Computed values

r²SCAN predicts that interstitial C at a Σ17 61.9° (1 -5 5)/(-7 -1 1) asymmetric GB in bcc Mo (64 sites prescreened with a machine-learned potential, this one at rank 34 from the most stable, 0.71 solute atoms per square nanometre) (remark: not checked against measurements; may depend on the cell's size) has a segregation energy from its most stable site in bulk Mo (negative if bound) of -0.71 eV.